Within r2SCAN meta-GGA, La3Ga4AmO12 [Pm] is found to have a volume of 11.8 Å³/atom.